harmonic transition-state theory on rev-vdW-DF2 run on reaction Ir(C2H4)2(Cp)* + O* → Ir(cyclo[CCHCHCHCH])(C2H4)2* + OH* on Ir(211) (remark: this method missed its lab check on barriers; an adsorbate's ring lies on the surface, and has nearly left its metal; the barrier may be too low, as DFT didn't follow the whole path; the barrier may be far too high, as the path may not begin at the reactant's lowest pose) finished: log10 of the forward rate constant in s⁻¹ (200 °C, per site at unit coverages) = -7.3, log10 of the forward rate constant in s⁻¹ (300 °C, per site at unit coverages) = -3.8, log10 of the forward rate constant in s⁻¹ (400 °C, per site at unit coverages) = -1.3, log10 of the backward rate constant in s⁻¹ (300 °C, per site at unit coverages) = -7.8